Computed values

formula	space group	case	method	surface energy γ [J/m2]
Ca3SiO	Pm-3m	(110) surface	r²SCAN+rVV10	1.00
PdPtCu (001)	I4mm, tetragonal	-	r2SCAN meta-GGA	1.88
SrPt2	P6/mmm	(0001) surface	DFT (PBE)	1.00
rocksalt ThC (100)	Fm-3m, cubic	-	r²SCAN+rVV10	1.10
ThCr2Si2-type KNi2Se2	I4/mmm	(103) surface, no spin	DFT (PBE)	0.23
SrLaIr (331)	F-43m, cubic	-	DFT (PBE)	0.55
LaPt (210)	Pm-3m, cubic	-	r²SCAN+rVV10	1.22
RhOF (011)	P2_1/c, monoclinic	-	r2SCAN meta-GGA	1.11